Computed values

Q: What does ωB97X-D3(BJ) give for the product complex of the gas-phase silylation Hf(N(CH3)2)3Cp + SiH4 → Hf(N(CH3)2)2(SiH3)Cp + HN(CH3)2 (singlet)?
A: The interatomic distance R(Hf-N) for the bond cleaved during the reaction is 2.43 Å, the Hf–N Mayer BO (bond cleaved in the reaction) is 0.36, the interatomic distance R(H-Si) for the bond cleaved during the reaction is 2.68 Å, the H–Si Mayer BO (bond cleaved in the reaction) is 0.00, the r(Hf–Si) for the bond made in the reaction is 2.79 Å and the Hf-Si Mayer bond order (bond formed by the reaction) is 0.80.